[r²SCAN+rVV10//rev-vdW-DF2] adsorbed CH3OH on Me-amd-precovered (2.5 nm⁻²) Ir(111), 1.61 nm² cell, Me-amd: N,N'-dimethylacetamidinate (remark: the same calculation in rev-vdW-DF2 missed its lab check on clean surfaces; the clean surface's cell may differ in width; it binds differently on the clean surface): ΔΔE_ads vs. clean surface (positive = weaker binding) = 0.14 eV
[PBEsol on r²SCAN geometries] Hf (P63/mmc), rhodium interstitial defect (Rh_i) (remark: not checked against measurements): E_sol(Rh) vs. bulk Rh = 1.22 eV
[r²SCAN on HSE06 geometries] h-BN (P63/mmc), Al on B's site next to N on B's site, at the measured lattice, charge +1, spin 1/2, about C1 symmetry, nucleus: N with 1 N at 1.40 Å and 2 B at 1.47 to 1.52 Å, 1.4 Å from the atom with the most spin: e²Qq/h (¹⁴N) = 5.66 MHz, Voronoi spin population of the atom = 0.087 electrons
[r²SCAN + harmonic transition-state theory] N dangling bond (backed by three Al) near the interface of Al2O3 on Al0.25Ga0.75N(0001), 1.1 Å into the Al0.25Ga0.75N from interface 2, the N face, (000-1), of Al0.25Ga0.75N against Al2O3, total charge 0, reaction: N-H + H′2 → N-H′ + HH′ (remark: one path at one site in one model; only H's modes are counted; no tunnelling; not checked against measurements): kH/kD for the forward reaction at 125 °C = 4.0, kH/kD for the forward reaction at 400 °C = 2.8, hydrogen/deuterium rate ratio of the back reaction at 125 °C = 4.0, hydrogen/deuterium rate ratio of the back reaction at 400 °C = 2.8
[HSE06+D3(BJ)] (V_O + 2H) defect near the interface of amorphous Al2O3 with a MoS2 monolayer, 1.5 Å into the amorphous Al2O3 from interface 1 (remark: one site in one model; includes a wider rearrangement of the stack; a lower structure may be missing; not checked against measurements): binding energy (positive if bound) relative to 2 separate atoms of interstitial H 6.5 Å into the amorphous Al2O3 (Fermi level at the CBM of monolayer MoS2) = 0.36 eV
[r²SCAN + transition-state theory with a kT/h prefactor] an O vacancy near the interface of SiO2 on the polar faces of 4H-SiC, 5.2 Å into the amorphous SiO2 from interface 1, the Si face, (0001), of 4H-SiC against SiO2, total charge 0, reaction: Si-Si + NH3 → Si-NH2 + H-Si (remark: one path at one site in one model; an end point may not be fully relaxed; more than one step, with one saddle converged; not checked against measurements): common logarithm of the zero-point-corrected back-reaction rate in s⁻¹ at 125 °C = -17.4, common logarithm of the zero-point-corrected back-reaction rate in s⁻¹ at 400 °C = -4.8
[r²SCAN molecular dynamics] reconstructed amorphous SiO2 with F, one impact of a neutral 15 eV Ar atom, incident along the normal, aimed at a point 0.1 Å from the highest atom, which is F, on a line that passes 0.10 Å from F 0.8 Å above the top and 1.02 Å from Si 0.4 Å below the top, slab at 0 K, depths below the host's highest atom, negative above it (remark: the total energy wasn't well conserved; one trajectory, not a mean; a learned potential made the glass): slab kinetic energy at 111.8 fs = 5.61 eV, slab kinetic energy at 153.2 fs = 5.50 eV, slab kinetic energy at 279.1 fs = 3.85 eV, slab kinetic energy at 405.1 fs = 2.91 eV, slab kinetic energy at 573.1 fs = 2.20 eV, slab kinetic energy at 699.1 fs = 1.80 eV
[r2SCAN meta-GGA] 4H-SiC (P63mc), S on Si's site, 4H polytype, charge +2, C3v symmetry, local vibrational mode: the 2nd highest of 3, mostly of atoms other than the defect's S, 2-fold degenerate, in a phonon gap (remark: its lab check passed, but had no case like this): harm. freq. = 683 cm⁻¹, harmonic vibrational wavenumber (fewer displacements, as in the comparison of functionals) = 686 cm⁻¹, harmonic frequency with ³⁴S substituted for the defect's ³²S = 681 cm⁻¹
[DFT (PBEsol)] a single Ta adatom at a B step (with a triangular microfacet) of Ru(0001) (remark: the same calculation in r2SCAN+rVV10 missed its lab check on metal adatoms): ΔE_ads at the bottom of the step, from the free atom (negative for exothermic adsorption) = -9.231 eV
[HSE06 hybrid DFT] wurtzite OZn (P63mc), zinc-site iridium (Ir_Zn), charge +1, spin 1, about Cs symmetry, nucleus: O with 3 Zn at 1.96 to 2.04 Å and 1 Ir at 2.01 Å, 2.01 Å from the atom with the most spin, mean of 2 alike: ¹⁷O A-tensor eigenvalue of smallest magnitude = -6.99 MHz, ¹⁷O A-tensor eigenvalue of intermediate magnitude = -19.4 MHz, ¹⁷O HFC principal value Aii (greatest in magnitude) = -29.6 MHz, core-polarisation term of the isotropic ¹⁷O HFCC = 8.77 MHz
[r²SCAN+rVV10] TiSi2O6 with an amorphous structure, one Kr atom (remark: not checked against measurements; a learned potential made the glass; in some cells counted from a lower form of the glass): incorporation energy at the lowest-energy site (relative to the isolated gas species, negative if bound, median of 5 supercells) = -0.28 eV, dissolution energy at the most favorable site including zero-point energy (referenced to the free gas, negative for binding, median across 5 cells) = -0.27 eV
[DD-r²SCAN] α-Al2O3 (R-3c), Mo on Al's site, net spin 0 μB at charge -3 and 1 μB at charge -4, in a metastable form at charge -3 (remark: a lower electronic state was found; an unsure charge correction): trap level Et − Ev (4-/3-) = 7.45 eV, trap depth Ec − Et (4-/3-) = 2.70 eV
[r²SCAN+rVV10] clean anatase-TiO2(101) slab, O atom (bonded to C; one of 4 alike) of intact adsorbed W(CO)6, coverage 0.86 per nm²: interatomic distance between bonded O and C atoms = 1.14 angstrom, height above the topmost non-hydrogen atom of the adsorbate-free surface = 1.6 angstrom
[optB88-vdW on rev-vdW-DF2 geometries] clean AlN(10-10), ordered monolayer of the sulfonic acid C10H5F17O3S (R-SO3H → RSO3* + H*, R = 1H,1H,2H,2H-perfluorodecyl, H* on a surface anion), 3.24 molecules per nm², 1 per cell (remark: this kind of calculation missed its lab check; such changes were mostly too negative): WF shift vs. uncoated substrate (flat-band vacuum-level step) = 0.05 eV
[PBEsol + Landauer transport] N at the Σ13(510)[001] symmetric tilt GB in bcc W, interstitial, 3.91 solute atoms per nm² (remark: the same calculation in r2SCAN missed its lab check on pure metals' clean boundaries; the solute changed the boundary's structure; may not be converged): excess specific resistance relative to the clean boundary = 0.574 fΩ m², ASR (area-specific resistance) = 1.33 fΩ m², R̄ = 56.0 %, conductance per area from the Landauer formula = 0.4215 ×10¹⁵ S/m²
[r2SCAN meta-GGA] zinc-doped germanium (Fd-3m) with a substitutional dopant concentration of 6.8×10²⁰ cm⁻³ (1.56 at.%), periodic array of neutral dopants, at the undoped r2SCAN lattice, no spin-orbit coupling, conduction band edge taken at L (remark: the same calculation in HSE06 missed its lab check; the Fermi level is uncertain): doping-induced increase in optical bandgap = 0.800 eV